DFT results

Within PBEsol+DMFT, rhombohedral Cl2 F6 Fe1 (R-3, no. 148) (pressurized to 6 GPa) is found to have a largest lasting moment of a d shell in the paramagnet of 2.926 μB and a largest instantaneous moment of a d shell of 3.133 μB.
rhombohedral Cu1 Ni5 Sb2 (R-3m, no. 166) was studied in DFT (PBEsol), where its lowest optical phonon at the zone centre (negative if imaginary) equals 61.04 cm⁻¹.
Within RS-DDH, MgCd3Hf4N8 (C2) is found to have a theoretical smallest direct gap of 3.097 eV.
monoclinic In1 Ni1 Y2 (P21/m, no. 11) was studied in OFR2 (remark: doubtful: it includes the strain energy of another functional's geometry), where its formation energy equals -0.44 eV/atom.
Within MS-PBEl, MnPdP (Pmmn) (spins up-up-down-down) is found to have a magnetic moment of 0.00 μB/atom.
Within DFT (PBEsol), monoclinic Mo1 O6 Sr3 (P21/c, no. 14) is found to have a volume of 14.5 Å³/atom.
orthorhombic Ge1 Pt1 W1 (Pnma, no. 62) was studied in DFT (PBEsol), where its bulk modulus equals 248 GPa.
YbAg2P2 (P-3m1) (on the lattice of YbZn2P2) was studied in r2SCAN meta-GGA, where its density of states within about 0.2 eV of the Fermi level equals 0.843 states/eV per atom, its shear modulus (Hill average) equals 40.41 GPa, its Young's modulus (Hill average) equals 107.6 GPa, its elastic constant C11 equals 161.1 GPa, its elastic constant C12 equals 84.31 GPa and its elastic constant C13 equals 81.54 GPa.
tetragonal Al1 Ga1 Pd2 Sr1 (I-4m2, no. 119) was studied in DFT (PBEsol), where its lowest optical phonon at the zone centre (negative if imaginary) equals 98.68 cm⁻¹.
Within LAK, Ge8SiC7 (P3m1) is found to have a theoretical band gap of 0.00 eV.
Within DFT (PBEsol), orthorhombic germanium diselenide (GeSe2) (Fdd2, no. 43) (-1.2% isotropic strain within the (100) plane) is found to have a volume of 28.2 Å³/atom.
Within GAM, orthorhombic Co4 Hf1 Sc3 (Pmmm, no. 47) (NM calculation) is found to have a density of states within about 0.4 eV of the Fermi level of 0.688 states/eV per atom.
Zr2CoNi (Amm2) (-3% uniaxial strain along [001]) was studied in TPSS, where its density of states within about 0.2 eV of the Fermi level equals 0.834 states/eV per atom and its mean Fermi velocity equals 3.062 10⁵ m/s.
tetragonal Co2 Mn1 Pt9 (P4/mmm, no. 123) was studied in LDA (VWN), where its density of states within about 0.4 eV of the Fermi level equals 1.254 states/eV per atom, its spin polarisation near the Fermi level equals -30.17 % and its largest spin moment on one atom equals 3.680 μB.
trigonal Mo1 S6 Sn1 W1 (P3m1, no. 156) was studied in rev-vdW-DF2, where its theoretical band gap equals 0.00 eV.
Ag2In2STe3 (C2) was studied in TASK, where its hole mass (harmonic mean over directions) equals 0.290 m_e.
Within HSE06 hybrid DFT, orthorhombic Al2 La2 Mg1 Zn1 (Immm, no. 71) (remark: without LO-TO splitting) is found to have a highest zone-center phonon of 303 cm-1.
tetragonal Ca2 Lu1 P3 Pt7 (I-4m2, no. 119) was studied in r2SCAN meta-GGA, where its density of states within about 0.4 eV of the Fermi level equals 0.294 states/eV per atom, its shear modulus (Hill average) equals 58.69 GPa, its Young's modulus (Hill average) equals 156.8 GPa, its elastic constant C11 equals 232.6 GPa, its elastic constant C12 equals 120.3 GPa and its elastic constant C13 equals 120.5 GPa.
Within MACE-MPA-0 (machine-learned potential), triclinic Al1 Ga3 Li4 O8 (P1, no. 1) is found to have a lowest optical phonon at the zone centre (negative if imaginary) of 133.7 cm⁻¹.
Within PET-OMat-S (machine-learned potential), Ba3Ag3Cd2GaGe6 (F222) is found to have a lowest optical phonon at the zone centre (negative if imaginary) of 28.38 cm⁻¹.
monoclinic Au3 Cd1 Mn1 (P21/m, no. 11) was studied in HSE06 hybrid DFT, where its magnetic moment equals 0.91 μB/atom.
triclinic As1 Bi1 Cd1 O5 (P-1, no. 2) (+3% biaxial (001) strain at constant perpendicular cell length) was studied in r2SCAN meta-GGA, where its electron effective mass equals 1.12 m_e.
Within r²SCAN+D3(BJ), monoclinic C5H4I2OS2 (C2/c, no. 15) is found to have a volume of 16.1 Å³/atom.
Within SCAN, α-tin (under +1.5% shear between [001] and [110]) is found to have a density of states within about 0.2 eV of the Fermi level of 0.075 states/eV per atom, an energy relative to the unstrained cell of 0.460 meV/atom and a shear stress of 0.351 GPa.